{"formula": "C at the 52.2° Σ75 (3 4̄ 0)/(2 1̄1 10) asymmetric GB in bcc Mo", "case": "lowest arrangement found, 1.34 solute atoms per nm²", "xc": "PBEsol + Landauer transport", "remark": "the same calculation in r2SCAN missed its lab check on pure metals' clean boundaries", "segregation-induced change in GB specific resistance [fΩ m²]": 0.040, "AR [fΩ m²]": 0.946, "average probability that an electron coming from the (3 4̄ 0) grain is reflected [%]": 53.8, "average probability that an electron coming from the (2 1̄1 10) grain is reflected [%]": 53.1, "G/A (Landauer) [×10¹⁵ S/m²]": 0.5655}